Simulation summary

Crystal & Space group & System & Functional & Result \\
\hline
CuSiF$_6$ & P$\bar{3}$1c & - & LDA+U & net magnetization 0.12 μB/atom \\
TiP-type HfAs & - & (0001)-plane biaxial strain: +2% & mBEEF & 589 nm reflectivity 49.33 %; refractive index n (λ = 589 nm) 2.774; k at 589 nm 2.767; refractive index n (λ = 193 nm) 1.885; k at 193 nm 2.393 \\
SnBi$_2$ZrO$_6$ & R3 & - & hybrid DFT (HSE06) & cell parameter a 6.037 Å; cell parameter along the c axis 14.60 Å; density ρ 7.825 g/cm^3 \\
Hf$_6$AlGa$_2$N$_3$ & C2/m & - & DFT (r2SCAN) & density ρ 11.44 g/cm^3; mean nearest-neighbour (NN) spacing 2.402 Å; cell parameter a 5.527 Å; unit-cell edge length b 9.576 Å; cell parameter along the c axis 7.255 Å; angle between the a and c axes of the conventional cell 104.7 degrees \\
Zr$_2$NiGa$_3$ & R$\bar{3}$m & - & PET-OMat-S (machine-learned potential) & lowest zone-center optical phonon frequency (negative if imaginary) 91.10 cm^-1 \\
Nb$_6$AlPb & Pm$\bar{3}$ & - & DFT (PBEsol) & atomic volume 17.9 Å^3/atom \\
Al2Zr2TeSe & P4mm & +2% biaxial strain in the (110) plane, other dimensions held & PET-OMat-S (machine-learned potential) & strain energy per atom 8.370 meV/atom; average in-plane stress (σ$_{xx}$ + σ$_{yy}$)/2 (tensile > 0) 2.900 GPa \\
KLuS2 & R-3m & - & DFT (PBEsol) & calculated minimum direct band gap 2.971 eV \\